Calculations on MgCdGe2O6 (space group #146) with SevenNet-0+D3(BJ) (machine-learned potential) yield a C44 of 50.43 GPa, a highest phonon frequency at q = 0 for the cell used in the calculation of 676.5 cm-1, a polycrystalline Poisson's ratio ν (Hill average) of 0.318, a longitudinal sound velocity vl (polycrystalline) of 6.541 km s⁻¹, a transverse acoustic velocity vT in polycrystalline form of 3.382 km s⁻¹ and a ΘD (elastic) of 512.1 K. With PET-OMAD-S (machine-learned potential), we obtain for YSc2N3 (space group #139) a C44 of 143.0 GPa, a polycrystalline Poisson's ratio ν (Hill average) of 0.185, a longitudinal sound velocity vl (polycrystalline) of 8.700 km s⁻¹, a transverse acoustic velocity vT in polycrystalline form of 5.410 km s⁻¹ and a ΘD (elastic) of 769.5 K.